Calculations on Cr hopping between interstitial positions in α-quartz GeO$_2$ (charge state +3, unpaired electrons: 3) with r2SCAN meta-GGA yield a [0 0 1] migration barrier of 0.70 eV and an upper limit on E$_{mig}$ for 3D diffusion of 1.59 eV.
With RPA+ on r2SCAN's orbitals, we obtain for K vacancy hopping in rock-salt KI (charge state -1) a 1NN hop barrier (d = 5.02 Å) of 0.62 eV.
Calculations on Si hopping between interstitial positions in fluorite-type CaF$_2$ (charge state 0) with r2SCAN meta-GGA yield a migration energy (E$_m$) for three-dimensional transport of 0.36 eV.
Calculations on Ca hopping between interstitial positions in tetragonal SrTiO$_3$ (charge state +2) with r2SCAN meta-GGA yield a migration energy (E$_m$) for three-dimensional transport of 1.40 eV.
Calculations on H hopping between interstitial positions in zinc-blende CdTe (charge state +1) with HSE06 hybrid DFT (remark: this method missed its lab check) yield a migration energy barrier for 3D percolation of 0.63 eV.
With HSE06 hybrid DFT, we obtain for Ti migration by the interstitial mechanism in La2O3 [P-3m1] (hexagonal, charge +2, unpaired electrons: 2) (remark: The lowest form's or the saddle's largest moves, in the smaller cell and then in HSE06, add up to over 0.8 Å, so HSE06's value is less sure) a migration energy for two-dimensional diffusion in the (0 0 1) plane of 1.44 eV.
With HSE06 hybrid DFT, we obtain for Sn vacancy hopping in rutile SnO$_2$ (charge state -4) (remark: In 72 sites r2SCAN's value is 3.32 eV, so it may not be converged with the cell's size; r2SCAN's value in the smaller cell, where this and the later corrections are taken, differs from the larger cell's by 0.36 eV; not checked against measurements) a migration barrier for the second-shortest hop (3.73 Å) of 3.07 eV.
With HSE06 hybrid DFT, we obtain for Cu hopping between interstitial positions in bixbyite Sc$_2$O$_3$ (charge state +1) a migration energy (E$_m$) for three-dimensional transport of 0.22 eV.
Calculations on Cu hopping between interstitial positions in diamond-cubic C (charge state +1) with HSE06 hybrid DFT (remark: The lowest form's or the saddle's largest moves, in the smaller cell and then in HSE06, add up to over 0.8 Å, so HSE06's value is less sure) yield a migration energy (E$_m$) for three-dimensional transport of 0.20 eV.
Calculations on Ru hopping between interstitial positions in θ-Al$_2$O$_3$ (charge state +1, unpaired electrons: 1) with HSE06 hybrid DFT yield a [0 1 0] migration barrier of 0.57 eV.
With RPA+ on r2SCAN's orbitals, we obtain for migration of the C$_{O}$–V$_{O}$ pair in α-quartz SiO$_2$ (charge state 0, unpaired electrons: 2) (remark: The r2SCAN search in the smaller supercell gave a path whose top lies 0.2 eV above this path's highest saddle in that same cell; this method missed its lab check) a migration energy barrier for 3D percolation of 4.59 eV.
Calculations on V migration by the interstitial mechanism in SiGe [F-43m] (ordered zinc-blende, charge +2, unpaired electrons: 3) with r2SCAN meta-GGA yield a migration energy (E$_m$) for three-dimensional transport of 1.45 eV.
With RPA+ on HSE06's orbitals, we obtain for Sn hopping between interstitial positions in zinc-blende GaSb (charge state +2) (remark: The program warned of gap_may_close) a migration energy barrier for 3D percolation of 1.42 eV.
Calculations on Pt hopping between interstitial positions in fcc Pt (path: the easiest) with r2SCAN on a learned potential's paths yield a diffusion barrier of 0.83 eV.
With r2SCAN on a learned potential's paths, we obtain for interstitial Cu diffusion in Co1 Cu2 S4 Si1 [I-42m, tetragonal] (ion charge: 1, path: the easiest) a diffusion barrier of 0.22 eV.
With HSE06 on a learned potential's paths, we obtain for Ba migration by the vacancy mechanism in BaTi4O9 [Pmmn] (charge: 2, path: the easiest) a diffusion barrier of 1.28 eV.
Calculations on Ta hopping between interstitial positions in zircon-type HfSiO$_4$ (charge state +5) with HSE06 hybrid DFT yield a [0 0 1] migration barrier of 1.12 eV.
Calculations on N hopping between interstitial positions in Y$_2$Hf$_2$N$_3$ [C2/m] (path: the easiest) with r2SCAN on a learned potential's paths yield a diffusion barrier of 0.54 eV.
With RPA+ on HSE06's orbitals, we obtain for migration of the Si$_{In}$–V$_{In}$ pair in zinc-blende InP (charge state -2) (remark: this method missed its lab check) a migration energy barrier for 3D percolation of 2.98 eV.
Calculations on Cr hopping between interstitial positions in 4H-SiC (charge state +1, unpaired electrons: 1) with HSE06 hybrid DFT (remark: If the spin changes on the way, to 3 unpaired electrons, the barrier in r2SCAN could be as low as 3.01 eV; If the spin changes on the way, to 3 unpaired electrons, the barrier in HSE06 could be as low as 3.01 eV; If the spin changes on the way, to 5 unpaired electrons, the barrier in r2SCAN in the smaller cell could be as low as 3.12 eV; this method missed its lab check) yield a barrier height for (0 0 1) in-plane migration of 3.39 eV.
Calculations on Cd vacancy hopping in Cd(VO)$_2$(PO$_4$)$_2$ [Fdd2] (ion charge: 2, path: the easiest) with r2SCAN+U on a learned potential's paths yield a diffusion barrier of 2.95 eV.
Calculations on Fe migration by the interstitial mechanism in WS2 [P63/mmc] (bulk 2H, charge +1, unpaired electrons: 3) with HSE06 hybrid DFT yield a migration energy for two-dimensional diffusion in the (0 0 1) plane of 0.40 eV.
With HSE06 hybrid DFT, we obtain for N migration by the interstitial mechanism in ZnS (zinc-blende, charge +1, unpaired electrons: 2) (remark: If the spin changes on the way, to 0 unpaired electrons, the barrier in r2SCAN could be as low as 1.32 eV; If the spin changes on the way, to 0 unpaired electrons, the barrier in HSE06 could be as low as 1.35 eV; In r2SCAN, in the smaller cell, this record's own spin lies at only 1.59 eV at the highest saddle of the path with 0 unpaired electrons; this method missed its lab check) a migration energy barrier for 3D percolation of 1.99 eV.
Calculations on Si migration by the vacancy mechanism in GaN (wurtzite, on Ga's site, paired with a vacancy of Ga, charge -2) with r2SCAN meta-GGA (remark: this method missed its lab check) yield a barrier height for (0 0 1) in-plane migration of 3.48 eV.
Calculations on N vacancy hopping in ordered Hf$_{0.5}$Ti$_{0.5}$N [P4/mmm] (path: the easiest) with r2SCAN on a learned potential's paths yield a diffusion barrier of 2.14 eV.
Calculations on Sb hopping between interstitial positions in zinc-blende ZnSe (charge state +3) with r2SCAN meta-GGA yield a migration energy (E$_m$) for three-dimensional transport of 0.32 eV.
Calculations on migration of the Cl$_{Se}$–V$_{Se}$ pair in bulk 2H-WSe$_2$ (charge state +1) with r2SCAN meta-GGA yield a migration energy for two-dimensional diffusion in the (0 0 1) plane of 3.14 eV, a highest saddle-point energy for solute jumps of 2.72 eV and an upper limit on E$_{mig}$ for 3D diffusion of 4.81 eV.
With r2SCAN meta-GGA, we obtain for Cu hopping between interstitial positions in β-Ga$_2$O$_3$ (charge state +1) a [0 1 0] migration barrier of 0.21 eV, a diffusion barrier in the (2 0 $\bar{1}$) plane (upper limit) of 1.62 eV and an upper limit on E$_{mig}$ for 3D diffusion of 1.88 eV.
With HSE06 hybrid DFT, we obtain for Si hopping between interstitial positions in bixbyite Y$_2$O$_3$ (charge state +4) a migration energy (E$_m$) for three-dimensional transport of 3.17 eV.
With HSE06 on a learned potential's paths, we obtain for O migration by the vacancy mechanism in orthorhombic LaScO3 [Pnma] (charge: -2, path: the easiest) a diffusion barrier of 0.52 eV.
Calculations on Si hopping between interstitial positions in rhombohedral LiTaO$_3$ (charge state +4) with r2SCAN meta-GGA yield a migration energy (E$_m$) for three-dimensional transport of 2.49 eV.
With HSE06 hybrid DFT, we obtain for Mn hopping between interstitial positions in ordered zinc-blende In$_{0.5}$Ga$_{0.5}$As (charge state +2, unpaired electrons: 5) a migration energy for two-dimensional diffusion in the (0 0 1) plane of 0.79 eV.